Computed values

crystal, system, functional, remark, bond distance R(O–In) [Å], oxygen–boron bond distance to the adsorbate [Å]
a-InGaZnO4 functionalized with OH at 6.9 groups/nm², "surface O atom (bonded to In, and to B of the adsorbate; 0.1 Å above the adsorbate-free surface's top heavy atom) beside the adsorbed product of the step O-BCl2* + H2O → O-BCl(OH)* + HCl (earlier: BCl3 binds at O-H and loses Cl as HCl), coverage 0.86 × 10¹⁴ cm⁻²", r2SCAN+rVV10, "one small patch, and a learned potential made the glass; the surface is metastable, as it has a lower form; the product may have lower forms", 2.08, 1.33